{"formula": "gas-phase ligand-exchange reaction IrF6 + Ga(CH3)3 → Ir(CH3)F5 + Ga(CH3)2F", "xc": "ωB97X-D3(BJ)", "transition-state entropy at 298 K and 1 bar (relative to the separated reactants, quartet path, step 2 of 2) [J/(mol K)]": -142.7, "zero-point contribution to the transition-state enthalpy (relative to the separated reactants, quartet path, step 2 of 2) [kJ/mol]": -0.3}
{"formula": "reaction Ti(N(CH3)2)3(Cp)* → Ti(N(CH3)2)2(Cp)* + N(CH3)2* on Si-terminated C54-TiSi2(111) precovered with 4.4 I per nm²", "case": "surface cell area 1.82 nm²", "xc": "rev-vdW-DF2", "remark": "this method missed its lab check on clean surfaces' barriers; the layer rearranges into a higher form than its reference, and a lower one may exist", "activation energy (Ea) relative to the adsorbed reactant state [eV]": 0.94, "ETS − E(gas-phase reactant) [eV]": 0.36}